Computed values

Within DLPNO-CCSD(T)/CBS//B3LYP-D4 plus ωB97M-V/SMD solvation, Si-O bond breaking by HF2⁻(aq) in SiO2 modeled as a SiF3-OSiH3 cluster (no additional explicit H2O molecules, 1 mol/L etchant, associative route) (remark: this method missed its lab check; the change with temperature is unreliable; with so few waters the barrier may be far off) is found to have a log10(k_Eyring/s⁻¹) per bond at 80 °C with 1 mol/L etchant of 2.3. the oxidation of the Si-Ge bond in the SiGe cluster model SiF3-Ge(GeH3)3 by aqueous peracetic acid (3 additional explicit water molecules, 1 M etchant, stepwise oxidation) was studied in LC-ωPBE-D3(BJ)/SMD//B3LYP-D4 (remark: this method missed its lab check; the change with temperature is unreliable; ωB97M-V's barriers for Ge and SiGe are far above those from measured etch rates), where its log10(k_Eyring/s⁻¹) per bond at 80 °C with 1 mol/L etchant equals 2.9. Within LC-ωPBE-D3(BJ)/SMD//B3LYP-D4, Si–Ge bond oxidation by aqueous H2O2/HF in the SiH(GeH3)2-GeH3 cluster model of SiGe (3 additional explicit water molecules, 1 M preassociated etchant, stepwise oxidation) (remark: this method missed its lab check; the change with temperature is unreliable; ωB97M-V's barriers for Ge and SiGe are far above those from measured etch rates) is found to have a log₁₀(k_TST/s⁻¹) per bond (80 °C, [preassociated etchant] = 1 M) of -12.2. Mo-O bond breaking by HF2⁻(aq) in MoO3 modeled as a MoO2(OH)-OMoO2OH cluster (1 further explicit water, [etchant] = 1 M, path with the metal binding the incoming group first) was studied in ωB97M-V/C-PCM//B3LYP-D4 (remark: this method missed its lab check; the change with temperature is unreliable; the metal has fewer neighbors than in many solids, so may react far more easily than its film; the metal may hold too few waters; with so few waters the barrier may be far off; ωB97M-V's barriers on metals are below measured ones; forms with a further bridge, which can be much lower, were left out), where its log10(k_Eyring/s⁻¹) per bond at 80 °C with 1 mol/L etchant equals 8.0. the aqueous cleavage of the Si-H bond of SiH-H on an edge of a ten-atom cage cut from silicon and capped with H, as on a (100) face (a cluster model of silicon) by water (helped by H3PO4) (3 further explicit waters, etchant at 1 mol/L, direct path with no adduct) was studied in LC-ωPBE-D3(BJ)/SMD//B3LYP-D4 (remark: this method missed its lab check; the change with temperature is unreliable), where its log10(k_Eyring/s⁻¹) per bond at 80 °C with 1 mol/L etchant equals -8.7 and its log10(k_Eyring/s⁻¹) per bond at 160 °C with 1 mol/L etchant equals -6.7. the aqueous cleavage of the Si-O bond of Si(OH)F2-OH by H2F3⁻ (3 further explicit waters, etchant at 1 mol/L, associative path) was studied in r2SCAN-D4/SMD//B3LYP-D4 (remark: this method missed its lab check; the change with temperature is unreliable), where its log10(k_Eyring/s⁻¹) per bond at 80 °C with 1 mol/L etchant equals 8.5. aqueous-phase scission of the silicon–germanium bond in Si(GeH3)(OH)2-GeH3 (a molecular model for SiGe) by HF (no additional explicit waters, 1 M etchant, direct pathway without adduct formation) was studied in DLPNO-CCSD(T)/CBS//B3LYP-D4 plus ωB97M-V/SMD solvation (remark: this method missed its lab check; the change with temperature is unreliable; ωB97M-V's barriers for Ge and SiGe are far above those from measured etch rates), where its log10(k_Eyring/s⁻¹) per bond at 80 °C with 1 mol/L etchant equals -13.6. Within LC-ωPBE-D3(BJ)/SMD//B3LYP-D4, breaking of the silicon-oxygen (Si-O) bond of Si(CH2OH)(OH)2-OSiH3, a cluster model of a low-k film or a silane monolayer, by HF plus H3O⁺ in water (with 3 extra water molecules treated explicitly, 1 mol L⁻¹ preassembled etchant, via an associative pathway) (remark: this method missed its lab check; the change with temperature is unreliable) is found to have a log₁₀(k_TST/s⁻¹) per bond (80 °C, [preassociated etchant] = 1 M) of 3.8. the aqueous cleavage of the Si-O bond of Si(OSiH3)2F-OSiH3 (a cluster model of SiO2) by HO2⁻ (keeping its O-O bond) (3 further explicit waters, etchant at 1 mol/L, associative path) was studied in ωB97M-V/C-PCM//B3LYP-D4 (remark: this method missed its lab check; the change with temperature is unreliable; another of the molecules may react from a side branch more easily), where its log10(k_Eyring/s⁻¹) per bond at 80 °C with 1 mol/L etchant equals 3.1. Within DLPNO-CCSD(T)/CBS//B3LYP-D4 plus ωB97M-V/SMD solvation, HF-mediated B–F bond scission of [BF3-F]⁻ by water in aqueous medium (microsolvated by 3 additional H2O, c(etchant) = 1 mol/L, direct path without an adduct) (remark: this method missed its lab check; the change with temperature is unreliable) is found to have a log10(k_Eyring/s⁻¹) per bond at 80 °C with 1 mol/L etchant of -9.7. Within LC-ωPBE-D3(BJ)/SMD//B3LYP-D4, the aqueous cleavage of the Si-O bond of SiF3-OSi(OH)3 (a cluster model of SiO2) by water (helped by acetic acid) (3 further explicit waters, etchant at 1 mol/L, associative path) (remark: this method missed its lab check; the change with temperature is unreliable; a lower path may exist) is found to have a log10(k_Eyring/s⁻¹) per bond at 80 °C with 1 mol/L etchant of 5.9. aqueous-phase scission of the titanium–oxygen bond in Ti(OH)2F-OTi(OH)3 (a molecular model for TiO2) by HCl (explicit solvation by 3 extra waters, 1 molar etchant in preassociated form, bond from metal to entering group formed first) was studied in LC-ωPBE-D3(BJ)/SMD//B3LYP-D4 (remark: this method missed its lab check; the change with temperature is unreliable; a lower path may exist; the metal has fewer neighbors than in many solids, so may react far more easily than its film; the metal may hold too few waters; ωB97M-V's barriers on metals are below measured ones; forms with a further bridge, which can be much lower, were left out), where its log₁₀(k_TST/s⁻¹) per bond (80 °C, [preassociated etchant] = 1 M) equals 5.9. the aqueous oxidation of the Si-Si bond of SiH(OSiH3)(SiH3)-SiH3 (a cluster model of silicon's native oxide) by H2O2 with HCl (3 further explicit waters, etchant at 1 mol/L, its parts already together, one-step oxidation) was studied in PBE0-D3(BJ)/SMD//B3LYP-D4 (remark: this method missed its lab check; the change with temperature is unreliable), where its log₁₀(k_TST/s⁻¹) per bond (80 °C, [preassociated etchant] = 1 M) equals -4.5. the aqueous cleavage of the Si-Si bond of SiF3-Si(OH)3 (a cluster model of silicon) by water (3 further explicit waters, in pure water, associative path) was studied in PBE0-D3(BJ)/SMD//B3LYP-D4 (remark: this method missed its lab check; the change with temperature is unreliable), where its log10 of the per-bond transition state theory rate in s⁻¹ at 80 °C in pure H2O equals -1.9 and its log10 of the per-bond transition state theory rate in s⁻¹ at 160 °C in pure H2O equals -0.9. Within LC-ωPBE-D3(BJ)/SMD//B3LYP-D4, neutral hydrolysis of the Si-O bond of Si(CH2CH2CF3)(OH)2-OSiH3 in water (cluster model of a low-k film or silane monolayer) (pure water, 3 explicit water molecules added, via the associative pathway) (remark: this method missed its lab check; the change with temperature is unreliable) is found to have a log10 of the per-bond transition state theory rate in s⁻¹ at 80 °C in pure H2O of -4.3 and a log10 of the per-bond transition state theory rate in s⁻¹ at 160 °C in pure H2O of -3.1. the NH3-assisted aqueous reaction Si(OSiH3)2(NH2)-NHSiH3 + H2O (Si–N cleavage, Si oxynitride cluster model) (3 additional explicit water molecules, 1 M etchant, associative mechanism) was studied in ωB97M-V/C-PCM//B3LYP-D4 (remark: this method missed its lab check; the change with temperature is unreliable; probably overstates the barrier, as another protonated group would leave first; ωB97M-V's Si-N barriers are far below those from measured etch rates), where its log10(k_Eyring/s⁻¹) per bond at 80 °C with 1 mol/L etchant equals 1.8. the aqueous cleavage of the Al-N bond of Al(NH2)2(NH3)-NHAl(NH2)2(NH3) (a cluster model of AlN) by HF (3 further explicit waters, etchant at 1 mol/L, a path on which the metal first binds the new group) was studied in LC-ωPBE-D3(BJ)/SMD//B3LYP-D4 (remark: this method missed its lab check; the change with temperature is unreliable; the metal has fewer neighbors than in many solids, so may react far more easily than its film; the metal may hold too few waters; ωB97M-V's barriers on metals are below measured ones; forms with a further bridge, which can be much lower, were left out), where its log10(k_Eyring/s⁻¹) per bond at 80 °C with 1 mol/L etchant equals 5.5. Within PBE0-D3(BJ)/SMD//B3LYP-D4, the aqueous oxidation of the Si-Sb bond of SiF3-SbH2 (a cluster model of antimony-doped silicon) by H2O2 (3 further explicit waters, etchant at 1 mol/L, multistep oxidation) (remark: this method missed its lab check; the change with temperature is unreliable) is found to have a log10(k_Eyring/s⁻¹) per bond at 80 °C with 1 mol/L etchant of 4.9. Within LC-ωPBE-D3(BJ)/SMD//B3LYP-D4, the cleavage of the Si–Cl bond in Si(SiH3)3–Cl (a cluster model of halogen-etched silicon) by HF in aqueous solution (2 additional explicit water molecules, 1 M etchant, associative mechanism) (remark: this method missed its lab check; the change with temperature is unreliable) is found to have a log10(k_Eyring/s⁻¹) per bond at 80 °C with 1 mol/L etchant of 1.1. the reaction of H2PO4⁻(aq) with the low-k SiOCH model cluster Si(CH3)2(OH)-OSiH3 that cleaves the Si–O bond (3 additional explicit water molecules, 1 M etchant, associative mechanism) was studied in r2SCAN-D4/SMD//B3LYP-D4 (remark: this method missed its lab check; the change with temperature is unreliable), where its log10(k_Eyring/s⁻¹) per bond at 80 °C with 1 mol/L etchant equals -2.1 and its log10(k_Eyring/s⁻¹) per bond at 160 °C with 1 mol/L etchant equals -1.1. the aqueous Si(SiH3)2(OH)-SiH3 + H2O reaction assisted by NH3 (Si–Si cleavage in a cluster model of silicon) (microsolvated by 3 additional H2O, c(etchant) = 1 mol/L, direct path without an adduct) was studied in LC-ωPBE-D3(BJ)/SMD//B3LYP-D4 (remark: this method missed its lab check; the change with temperature is unreliable), where its log10(k_Eyring/s⁻¹) per bond at 80 °C with 1 mol/L etchant equals 1.0. Within r2SCAN-D4/SMD//B3LYP-D4, hydrolytic Si–N scission by the acid H3O⁺(aq) in a Si(NH2)3-NH2 cluster representing silicon nitride (4 additional explicit water molecules, 1 M etchant, associative mechanism) (remark: this method missed its lab check; the change with temperature is unreliable; ωB97M-V's Si-N barriers are far below those from measured etch rates) is found to have a log10(k_Eyring/s⁻¹) per bond at 80 °C with 1 mol/L etchant of 6.9 and a log10(k_Eyring/s⁻¹) per bond at 160 °C with 1 mol/L etchant of 8.4. Ge-H cleavage, GeH(SiH3)2-H cluster for SiGe, F⁻ with NH4⁺, aqueous (3 more waters included explicitly, 1 mol dm⁻³ etchant with its components already associated, proceeds directly with no adduct) was studied in PBE0-D3(BJ)/SMD//B3LYP-D4 (remark: this method missed its lab check; the change with temperature is unreliable; ωB97M-V's barriers for Ge and SiGe are far above those from measured etch rates), where its log₁₀(k_TST/s⁻¹) per bond (80 °C, [preassociated etchant] = 1 M) equals -9.6. Si-O bond breaking by OH⁻(aq) in SiO2 modeled as a Si(OH)3-OSi(OH)2F cluster (3 additional explicit water molecules, 1 M etchant, associative mechanism) was studied in PBE0-D3(BJ)/SMD//B3LYP-D4 (remark: this method missed its lab check; the change with temperature is unreliable), where its log10(k_Eyring/s⁻¹) per bond at 80 °C with 1 mol/L etchant equals 2.4. Within r2SCAN-D4/SMD//B3LYP-D4, the aqueous cleavage of the Si-N bond of SiCl(OH)2-NHSiH3 (a cluster model of nitride with leftover Cl) by H2F3⁻ (3 further explicit waters, etchant at 1 mol/L, associative path) (remark: this method missed its lab check; the change with temperature is unreliable; ωB97M-V's Si-N barriers are far below those from measured etch rates) is found to have a log10(k_Eyring/s⁻¹) per bond at 80 °C with 1 mol/L etchant of 7.1. Within ωB97M-V/C-PCM//B3LYP-D4, the aqueous Si(OH)3-OSiH3 + H3PO4 + H3O⁺ reaction (Si–O cleavage, SiO2 cluster model) (with 3 extra water molecules treated explicitly, 1 mol L⁻¹ preassembled etchant, via an associative pathway) (remark: this method missed its lab check; the change with temperature is unreliable; a lower path may exist) is found to have a log₁₀(k_TST/s⁻¹) per bond (80 °C, [preassociated etchant] = 1 M) of -2.5 and a log₁₀(k_TST/s⁻¹) per bond (160 °C, [preassociated etchant] = 1 M) of -1.8. Within LC-ωPBE-D3(BJ)/SMD//B3LYP-D4, H3PO4-assisted hydrolysis of the Si–O bond in Si(OH)3-OGa(OH)2(H2O) (gallium silicate cluster model) in aqueous solution (3 additional explicit water molecules, 1 M etchant, associative mechanism) (remark: this method missed its lab check; the change with temperature is unreliable; B3LYP-D4 and ωB97M-V disagree, so the saddle may be misplaced; the metal has fewer neighbors than in many solids, so may react far more easily than its film; the metal may hold too few waters; forms with a further bridge, which can be much lower, were left out) is found to have a log10(k_Eyring/s⁻¹) per bond at 80 °C with 1 mol/L etchant of 2.0 and a log10(k_Eyring/s⁻¹) per bond at 160 °C with 1 mol/L etchant of 2.8. Within LC-ωPBE-D3(BJ)/SMD//B3LYP-D4, the aqueous cleavage of the Si-O bond of Si(CH3)2-O in the ring Si(CH3)2O(SiH2O)2 (a cluster model of a low-k organosilicate) by HF with H3O⁺ (3 further explicit waters, etchant at 1 mol/L, its parts already together, direct path with no adduct) (remark: this method missed its lab check; the change with temperature is unreliable) is found to have a log₁₀(k_TST/s⁻¹) per bond (80 °C, [preassociated etchant] = 1 M) of -1.6. the aqueous cleavage of the Hf-O bond of Hf(OH)3-OY(OH)2(H2O) (a cluster model of doped or mixed HfO2) by water (hydrolysis in pure water, 3 additional explicit water molecules) was studied in r2SCAN-D4/SMD//B3LYP-D4 (remark: this method missed its lab check; the change with temperature is unreliable; the metal has fewer neighbors than in many solids, so may react far more easily than its film; the metal may hold too few waters; ωB97M-V's barriers on metals are below measured ones; forms with a further bridge, which can be much lower, were left out), where its log10 of the per-bond transition state theory rate in s⁻¹ at 80 °C in pure H2O equals 6.2 and its log10 of the per-bond transition state theory rate in s⁻¹ at 160 °C in pure H2O equals 7.6. the breaking of the Zr-O bond in a cluster model of ZrO2, ZrF3-OZr(OH)3, by aqueous H2O2 along a pathway that preserves the latter's O-O bond (microsolvated by 3 extra waters, 1 mol/L etchant, metal binds the entering ligand first) was studied in r2SCAN-D4/SMD//B3LYP-D4 (remark: this method missed its lab check; the metal has fewer neighbors than in many solids, so may react far more easily than its film; the metal may hold too few waters; ωB97M-V's barriers on metals are below measured ones; forms with a further bridge, which can be much lower, were left out), where its log10(k_Eyring/s⁻¹) per bond at 25 °C with 1 mol/L etchant equals 4.5. Within r2SCAN-D4/SMD//B3LYP-D4, the aqueous reaction in which H2O2 oxidizes SiH(OH)2-H at its Si–H bond (oxidation by a one-step mechanism, 1 mol dm⁻³ etchant, 3 explicit water molecules added) (remark: this method missed its lab check; the change with temperature is unreliable) is found to have a log10(k_Eyring/s⁻¹) per bond at 80 °C with 1 mol/L etchant of -0.8. Within ωB97M-V/C-PCM//B3LYP-D4, aqueous-phase scission of the indium–nitrogen bond in InF2(H2O)-NHIn(OH)2(H2O) (a molecular model for InN) by HCl (explicit solvation by 3 extra waters, 1 molar etchant in preassociated form, bond from metal to entering group formed first) (remark: this method missed its lab check; the change with temperature is unreliable; the metal has fewer neighbors than in many solids, so may react far more easily than its film; the metal may hold too few waters; ωB97M-V's barriers on metals are below measured ones; forms with a further bridge, which can be much lower, were left out) is found to have a log₁₀(k_TST/s⁻¹) per bond (80 °C, [preassociated etchant] = 1 M) of 0.8.